DFT results

transition-state theory on rev-vdW-DF2//r2SCAN+rVV10 run on pristine W(110), reaction Hf(MeCp)2Me2 → C14H19Hf* + H* (by C-H scission; Hf(MeCp)2Me2 = dimethylbis(methylcyclopentadienyl)hafnium) at a full inhibitor layer of acetic acid (bound by AcOH → C2H3O2* + ½ H2; 7.4 per nm²), less one molecule per cell,, 1.48 nm² cell, gas at 10 Pa (remark: not checked against measurements; its electronic state is in doubt; with estimated vibrations) finished: kB T² d ln k/dT for the reaction from the adsorbed state at 250 °C = 2.32 eV, lg(k/s⁻¹) for the reaction starting from the adsorbed state, 250 °C = -11.0
transition-state theory on r2SCAN+rVV10 run on amorphous InGaZnO₄ film surface with an areal OH density of 6.9/nm², reaction MoOCl4 → MoOCl3* + Cl*, 1.16 nm² cell, gas at 10 Pa (remark: this method missed its lab check on sticking probabilities; a higher saddle may lie on the way; includes a rearrangement of the surface; one patch of a glass that a learned potential made; other bonds change too; the adsorbed molecule has a nearly broken bond; the slab has a lower form) finished: kB T² d ln k/dT for the reaction from the adsorbed state at 250 °C = 0.46 eV, log10 of the pre-exponential factor for the reaction from the adsorbed state in s⁻¹ at 250 °C = 11.8, lg(k/s⁻¹) for the reaction starting from the adsorbed state, 250 °C = 7.4, base-10 logarithm of the per-site forward rate in s⁻¹ at 250 °C, assuming no reverse reaction = 4.2
transition-state theory on optB88-vdW//r2SCAN+rVV10 run on bare cubic TaN(100), distorted, reaction [C2H5O]* + HfCl4 → Cl* + [C2H5O]HfCl3 at a full inhibitor layer of ethanol (bound by EtOH → C2H5O* + ½ H2; 7.8 per nm²), less one molecule per cell,, 1.54 nm² cell, gas at 10 Pa (remark: not checked against measurements; a higher saddle may lie on the way; an unconfirmed saddle; its electronic state is in doubt; the ideal slab's distortion is peculiar to this cell; with estimated vibrations) finished: kB T² d ln k/dT for the reaction from the adsorbed state at 250 °C = 2.59 eV, lg(k/s⁻¹) for the reaction starting from the adsorbed state, 250 °C = -13.4, log10 of the reactive sticking coefficient at 250 °C = -26.1
transition-state theory on HSE06-D3(BJ)//r2SCAN+rVV10 run on Si0.5Ge0.5(100), with OH on each dimer's Si and H on its Ge, on alternate sides of the row, reaction O-H* + MoOCl4 → O-MoOCl3* + HCl, 1.22 nm² cell, gas at 10 Pa (remark: r2SCAN+rVV10 missed its lab check on sticking probabilities; an electron probably moves on adsorption; its electronic state is in doubt; one random arrangement of the alloy) finished: kB T² d ln k/dT for the reaction from the adsorbed state at 250 °C = 0.79 eV, lg(k/s⁻¹) for the reaction starting from the adsorbed state, 250 °C = 4.3
transition-state theory on r2SCAN+rVV10 run on amorphous SiO₂ film surface with an areal OH density of 4.1/nm², reaction Ru(tmm)(CO)3 → Ru(tmm)(CO)2* + CO (Ru(tmm)(CO)3 = tricarbonyl(trimethylenemethane)ruthenium) at a full inhibitor layer of (dimethylamino)dimethyl(octyl)silane (bound by SiMe2(nOct)(NMe2) + H* → SiC10H23* + C2H7N; 2.8 per nm²), less one molecule per cell,, 1.45 nm² cell, gas at 10 Pa (remark: not checked against measurements; an unconfirmed saddle; one patch of a glass that a learned potential made; the reference layer relaxed to a lower form; the slab has a lower form; with estimated vibrations) finished: kB T² d ln k/dT for the reaction from the adsorbed state at 250 °C = 1.87 eV, log10 of the pre-exponential factor for the reaction from the adsorbed state in s⁻¹ at 250 °C = 11.9, lg(k/s⁻¹) for the reaction starting from the adsorbed state, 250 °C = -6.1, log10 of the backward rate constant (s⁻¹) at 250 °C = 9.5, log10 of the reactive sticking coefficient at 250 °C = -17.9
transition-state theory on r2SCAN+rVV10 run on pristine Mo(110), reaction MoO2Cl2 → MoO2Cl2* (between the inhibitors) at a full inhibitor layer of 1-octanethiol (bound by OctSH → C8H17S* + ½ H2; 5.9 per nm²), less one molecule per cell,, 1.54 nm² cell, gas at 10 Pa (remark: not checked against measurements; from a constrained structure, not a true saddle; the reference layer relaxed to a lower form; the top may be a constrained point on the way into the layer; with estimated vibrations) finished: kB T² d ln k/dT for the reaction from the adsorbed state at 400 °C = 0.43 eV, log10 of the pre-exponential factor for the reaction from the adsorbed state in s⁻¹ at 400 °C = 12.2, lg(k/s⁻¹) for the reaction starting from the adsorbed state, 400 °C = 9.0, log10 of the backward rate constant (s⁻¹) at 400 °C = -8.0, log10 of the reactive sticking coefficient at 400 °C = -2.5
transition-state theory on optB88-vdW//r2SCAN+rVV10 run on hydroxylated monoclinic ZrO₂ (1̄11) surface with a bridging OH density of 4.5 nm⁻², reaction O-H* + Zr(NMe2)4 → O-Zr(NMe2)3* + HNMe2 (Zr(NMe2)4 = tetrakis(dimethylamido)zirconium) at a full inhibitor layer of acetylacetone (enol) (bound by Hacac + OH* → C5H7O2* + H2O; 3.0 per nm²), 1.33 nm² cell, gas at 10 Pa (remark: not checked against measurements; the inhibitors move aside, over an unknown barrier; with estimated vibrations) finished: kB T² d ln k/dT for the reaction from the adsorbed state at 250 °C = 2.65 eV, lg(k/s⁻¹) for the reaction starting from the adsorbed state, 250 °C = -18.7, log10 of the reactive sticking coefficient at 250 °C = -31.2
transition-state theory on optB88-vdW//r2SCAN+rVV10 run on pristine (100) surface of TiN, reaction [C3H3N2]* + Ru(EtCp)2 → EtCp* + [C3H3N2]Ru(EtCp)* (Ru(EtCp)2 = bis(ethylcyclopentadienyl)ruthenium) at a full inhibitor layer of imidazole (bound by imidazole → C3H3N2* + ½ H2; 3.9 per nm²), less one molecule per cell,, 1.78 nm² cell, gas at 10 Pa (remark: not checked against measurements; a lower path may exist; from a constrained structure, not a true saddle; the constraint may raise the top; with estimated vibrations) finished: kB T² d ln k/dT for the reaction from the adsorbed state at 250 °C = 1.63 eV, lg(k/s⁻¹) for the reaction starting from the adsorbed state, 250 °C = -2.7, log10 of the backward rate constant (s⁻¹) at 250 °C = 9.0, base-10 logarithm of the per-site forward rate in s⁻¹ at 250 °C, assuming no reverse reaction = -2.7